Calculated properties

Q: What does HSEsol give for chalcopyrite GaAgS2 (uniaxial strain ε = +2% along [100])?
A: The calculated smallest direct gap is 2.131 eV.
Measurements on unstrained GaAgS2 (chalcopyrite, I-42d) find a band gap of 2.55 eV.